Simulation summary

Cs2Cu2AuI6 [C2/m], 197Au Mössbauer spectrum by r2SCAN+rVV10 => quadrupole splitting (Au) 3.45 mm/s, field gradient Vzz (Au) 32.5 ×10²¹ V/m², field gradient's asymmetry (Au) 0.00
Mn2IrO6 [Pnnm], 193Ir Mössbauer spectrum by r²SCAN => quadrupole splitting (Ir) -3.84 mm/s, field gradient Vzz (Ir) -24.7 ×10²¹ V/m², field gradient's asymmetry (Ir) 0.22
Ni2AuIn [I-4m2], 197Au Mössbauer spectrum by r²SCAN => quadrupole splitting (Au) 0.81 mm/s, field gradient Vzz (Au) 7.60 ×10²¹ V/m², field gradient's asymmetry (Au) 0.00
tetragonal Mg$_6$AuIn [P4/mmm], 197Au Mössbauer resonance by r²SCAN => quadrupole splitting (Au) 0.25 mm/s, field gradient Vzz (Au) 2.32 ×10²¹ V/m², field gradient's asymmetry (Au) 0.00
tetragonal CaIrSn [P4/nmm], 193Ir Mössbauer resonance by r²SCAN => quadrupole splitting (Ir) 0.16 mm/s, field gradient Vzz (Ir) 1.04 ×10²¹ V/m², field gradient's asymmetry (Ir) 0.00
orthorhombic CaAu$_2$Si [Cmcm], 197Au Mössbauer resonance by r²SCAN => quadrupole splitting (Au) -1.82 mm/s, field gradient Vzz (Au) -17.2 ×10²¹ V/m², field gradient's asymmetry (Au) 0.09
Sc8PtAu2 [C2/m], 197Au Mössbauer spectrum by r²SCAN => quadrupole splitting (Au) -2.03 mm/s, field gradient Vzz (Au) -18.7 ×10²¹ V/m², field gradient's asymmetry (Au) 0.36
monoclinic AuZn$_3$Ga [P2$_1$], 197Au Mössbauer resonance by r²SCAN => quadrupole splitting (Au) 1.27 mm/s, field gradient Vzz (Au) 11.2 ×10²¹ V/m², field gradient's asymmetry (Au) 0.69
monoclinic Y$_2$IrGe [P2$_1$/m], 193Ir Mössbauer resonance by r²SCAN => quadrupole splitting (Ir) 5.83 mm/s, field gradient Vzz (Ir) 36.3 ×10²¹ V/m², field gradient's asymmetry (Ir) 0.51
monoclinic GeIrS$_3$ [P2$_1$/m], 193Ir Mössbauer resonance by r2SCAN+rVV10 => quadrupole splitting (Ir) 1.54 mm/s, field gradient Vzz (Ir) 9.35 ×10²¹ V/m², field gradient's asymmetry (Ir) 0.64
monoclinic LiAg$_2$IrF$_8$ [P2/m], 193Ir Mössbauer resonance by r2SCAN+rVV10 => quadrupole splitting (Ir) -4.73 mm/s, field gradient Vzz (Ir) -30.5 ×10²¹ V/m², field gradient's asymmetry (Ir) 0.19
Ca2Au2Hg3 [Cmmm], 197Au Mössbauer spectrum by r²SCAN => quadrupole splitting (Au) 2.87 mm/s, field gradient Vzz (Au) 26.4 ×10²¹ V/m², field gradient's asymmetry (Au) 0.36
monoclinic Ca$_2$PdAu [P2$_1$/m], 197Au Mössbauer resonance by r²SCAN => quadrupole splitting (Au) 1.78 mm/s, field gradient Vzz (Au) 16.0 ×10²¹ V/m², field gradient's asymmetry (Au) 0.55
Hf4Ag3Au [P4mm], 197Au Mössbauer spectrum by r²SCAN => quadrupole splitting (Au) -1.67 mm/s, field gradient Vzz (Au) -15.8 ×10²¹ V/m², field gradient's asymmetry (Au) 0.00
tetragonal HfIr$_2$Pd [P4/mmm], 193Ir Mössbauer resonance by r²SCAN => quadrupole splitting (Ir) 1.29 mm/s, field gradient Vzz (Ir) 8.19 ×10²¹ V/m², field gradient's asymmetry (Ir) 0.39
tetragonal Hf$_2$Ta$_2$Ir [I4/mmm], 193Ir Mössbauer resonance by r²SCAN => quadrupole splitting (Ir) -3.46 mm/s, field gradient Vzz (Ir) -22.5 ×10²¹ V/m², field gradient's asymmetry (Ir) 0.00
Ag4AuGa4 [I4/mmm], 197Au Mössbauer spectrum by r²SCAN => quadrupole splitting (Au) -0.64 mm/s, field gradient Vzz (Au) -6.07 ×10²¹ V/m², field gradient's asymmetry (Au) 0.00
tetragonal CoRh$_6$Ir [P4/mmm], 193Ir Mössbauer resonance by r²SCAN => quadrupole splitting (Ir) 0.42 mm/s, field gradient Vzz (Ir) 2.74 ×10²¹ V/m², field gradient's asymmetry (Ir) 0.00
rhombohedral BaIrCuGa [R3m], 193Ir Mössbauer resonance by r²SCAN => quadrupole splitting (Ir) 4.41 mm/s, field gradient Vzz (Ir) 28.6 ×10²¹ V/m², field gradient's asymmetry (Ir) 0.00
CaPt2AuO6 [Cmmm], 197Au Mössbauer spectrum by r²SCAN => quadrupole splitting (Au) 3.30 mm/s, field gradient Vzz (Au) 31.1 ×10²¹ V/m², field gradient's asymmetry (Au) 0.10
monoclinic Li$_4$PtIrO$_6$ [C2], 193Ir Mössbauer resonance by r²SCAN => quadrupole splitting (Ir) -4.87 mm/s, field gradient Vzz (Ir) -31.6 ×10²¹ V/m², field gradient's asymmetry (Ir) 0.01
V2AuC [R-3m], 197Au Mössbauer spectrum by r²SCAN => quadrupole splitting (Au) -1.70 mm/s, field gradient Vzz (Au) -16.1 ×10²¹ V/m², field gradient's asymmetry (Au) 0.00
orthorhombic TiIrZn [Cmcm], 193Ir Mössbauer resonance by r²SCAN => quadrupole splitting (Ir) 0.80 mm/s, field gradient Vzz (Ir) 5.14 ×10²¹ V/m², field gradient's asymmetry (Ir) 0.22
tetragonal La$_3$IrS$_2$ [I4/mmm], 193Ir Mössbauer resonance by r2SCAN+rVV10 => quadrupole splitting (Ir) 6.11 mm/s, field gradient Vzz (Ir) 39.6 ×10²¹ V/m², field gradient's asymmetry (Ir) 0.00
Bi4Au3O12 [Im-3], 197Au Mössbauer spectrum by r²SCAN => quadrupole splitting (Au) 1.60 mm/s, field gradient Vzz (Au) 15.0 ×10²¹ V/m², field gradient's asymmetry (Au) 0.18
Sr8NiAu2 [C2/m], 197Au Mössbauer spectrum by r²SCAN => quadrupole splitting (Au) -1.18 mm/s, field gradient Vzz (Au) -10.9 ×10²¹ V/m², field gradient's asymmetry (Au) 0.35
PtAu2Bi6 [P-31m], 197Au Mössbauer spectrum by r2SCAN+rVV10 => quadrupole splitting (Au) -0.27 mm/s, field gradient Vzz (Au) -2.58 ×10²¹ V/m², field gradient's asymmetry (Au) 0.00
Y3AuS [Pnma], 197Au Mössbauer spectrum by r2SCAN+rVV10 => quadrupole splitting (Au) -2.62 mm/s, field gradient Vzz (Au) -22.3 ×10²¹ V/m², field gradient's asymmetry (Au) 0.82
monoclinic La$_4$AuAsTe$_2$ [P2/m], 197Au Mössbauer resonance by r2SCAN+rVV10 => quadrupole splitting (Au) -2.15 mm/s, field gradient Vzz (Au) -18.9 ×10²¹ V/m², field gradient's asymmetry (Au) 0.67
Zr2AuN [Cmcm], 197Au Mössbauer parameters by r²SCAN => quadrupole splitting (Au) 2.82 mm/s, field gradient Vzz (Au) 26.5 ×10²¹ V/m², field gradient's asymmetry (Au) 0.03
cubic Ce$_3$Au$_3$Bi$_4$ [I$\bar{4}$3d], 197Au Mössbauer resonance by r2SCAN+rVV10 => quadrupole splitting (Au) -0.26 mm/s, field gradient Vzz (Au) -2.46 ×10²¹ V/m², field gradient's asymmetry (Au) 0.15
tetragonal Na$_2$SrIrO$_4$ [I$\bar{4}$m2], 193Ir Mössbauer resonance by r²SCAN => quadrupole splitting (Ir) 8.68 mm/s, field gradient Vzz (Ir) 56.3 ×10²¹ V/m², field gradient's asymmetry (Ir) 0.00